formula	case	functional	remark	result
Al_Si defect near the interface of Si3N4 with the polar faces of Al0.25Ga0.75N	2.6 Å into the amorphous Si3N4 from interface 1, the metal face, (0001), of Al0.25Ga0.75N against Si3N4, at a site bonded to 4 N	HSE	one site in one model; involves a charge at which the stack's own anions bond to each other; the defect moves or rebonds away from this site; not converged with the cell's size; this method missed its lab check	transition level above valence band of Al0.25Ga0.75N (+2/+1) 1.07 eV; transition level below conduction band of Al0.25Ga0.75N (+2/+1) 2.65 eV; transition level above valence band of amorphous Si3N4 (+2/+1) 0.44 eV; transition level below conduction band of amorphous Si3N4 (+2/+1) 4.01 eV; transition level above valence band of Al0.25Ga0.75N (+1/-1) 1.15 eV; transition level below conduction band of Al0.25Ga0.75N (+1/-1) 2.57 eV
Ga dangling bond with three N back-bonds and added NH2 near the SiO2 interface on the polar faces of Al0.25Ga0.75N	0.6 Å into the Al0.25Ga0.75N from interface 1, the metal face, (0001), of Al0.25Ga0.75N against SiO2	r²SCAN	one site in one model; one charge is only metastable; a lower structure may be missing; the passivant also bonds to other atoms; its depth differs with its charge; the same calculation in HSE06 missed its lab check	transition level above valence band of Al0.25Ga0.75N (+1/0) -0.06 eV